We ran r2SCAN+rVV10 on a bilayer of WSSe (Se-W-S from the bottom) on WSSe (S-W-Se from the bottom) with its upper layer shifted 1/6 of the cell's long diagonal from AbA AbA stacking (under a vertical pressure of 1 GPa, sites lettered from the bottom, anions in capitals, AbA BcB is at 1/3) (remark: not checked against measurements) and found that its H − H(AbA BcB) is 55.91 meV per unit cell, its vdW gap d_vdW (atomic plane to atomic plane) is 3.508 Å and its ΔV (top vacuum − bottom vacuum) is -8.2 mV.
When an Al atom (bonded to C and 2 Cl, and to O of the surface) of intact adsorbed AlMeCl2 on SiO₂(101) (α-cristobalite, OSiMe3: 2.4 nm⁻², OH: 2.4 nm⁻²) (surface coverage 0.61 nm⁻²) is calculated with HSE06 ΔSCF on r2SCAN+rVV10 geometries (remark: its lab check passed, but had no case like this; one of several forms of this termination; its calibration, in a metal, may not carry over), the EB(Al 2p3/2) (adsorbate-free surface E_vac = 0, calibrated to one experimental line) is 79.36 eV.
When a neutral missing Al atom (v_Al) in AlOs (Pm-3m, no. 221) is calculated with RPBE on r2SCAN geometries (remark: not checked against measurements; the vacancy reconstructs), the E_form vs. elemental bulk Al is 2.78 eV.
When the reaction Ru(dmpd)2* → Ru(CH3C(CH)CHC(CH2)CH3)(dmpd)* + H* on Ru(0001) precovered with 10.1 H per nm² (1.59 nm² cell, dmpd: 2,4-dimethylpentadienyl) is calculated with harmonic transition-state theory on optB88-vdW//rev-vdW-DF2 (remark: the same calculation in rev-vdW-DF2 missed its lab check on clean surfaces' barriers; the search may have missed a lower arrangement of the layer; may be too fast, as any rise to the separated fragments isn't counted), the log10 of the forward rate constant in s⁻¹ at 200 °C is 10.6, the log10 of the forward rate constant in s⁻¹ at 300 °C is 11.1 and the log10 of the forward rate constant in s⁻¹ at 400 °C is 11.4.
When the reaction Rh(Me-amd)(CO)2* → Rh(Me-amd)(CO)* + CO* on Rh(111) precovered with 5.1 C2H5 per nm² (1.57 nm² cell, Me-amd: N,N'-dimethylacetamidinate) is calculated with r2SCAN+rVV10//rev-vdW-DF2 (remark: the same calculation in rev-vdW-DF2 missed its lab check on clean surfaces' barriers; a ligand is bound by another atom than usual; the slab's lower magnetic state isn't used), the intrinsic activation energy of the surface step, from the adsorbed reactant is 0.15 eV.
When an ordered monolayer of the thiol C11H24OS (R-SH → RS* + ½ H2, R = 11-hydroxyundecyl) on clean RuAl(110) surface (packing density 5.32 molecules/nm², 2 per supercell) is calculated with r2SCAN+rVV10 on rev-vdW-DF2 geometries (remark: this kind of calculation missed its lab check; r2SCAN+rVV10's magnetism here may be an artefact; such changes were mostly too negative), the work function difference (coated minus uncoated) is -0.16 eV.
When ZrN (Fm-3m, no. 225) (under uniaxial strain perpendicular to (111), in-plane lattice parameters fixed) is calculated with RPBE, the true stress in tension at 1.2% strain is 4.59 GPa, the true stress in tension at 3% strain is 11.1 GPa, the true stress in tension at 6% strain is 20.8 GPa, the true stress in tension at 9% strain is 29.5 GPa, the true stress in tension at 12% strain is 37.2 GPa and the true stress in tension at 15% strain is 43.9 GPa.
We ran HSE06 on Zn migration by the interstitial mechanism in CaF2 (Fm-3m) (path: the lowest for long-range travel, charge 0) (remark: an unconfirmed saddle; not checked against measurements) and found that its lowest eigenvalue of the saddle-point elastic dipole tensor relative to the orientation-averaged ground state (positive for lattice expansion) is -3.1 eV, its ΔP2 (ΔP1 ≤ ΔP2 ≤ ΔP3), principal values of the saddle-point elastic dipole minus the orientation-averaged ground-state dipole, positive = expansive is 2.9 eV and its largest eigenvalue of ΔPij = Pij(saddle) − ⟨Pij(ground state)⟩ averaged over orientations (positive for lattice expansion) is 5.6 eV.